Calculated properties

ordered Si0.75Ge2.25N4 (P1, #1)
functional: PW91
remark: doubtful: it includes the strain energy of another functional's geometry
energy of mixing from Ge3N4 and Si3N4 in the P31c structure: 1.200 meV/atom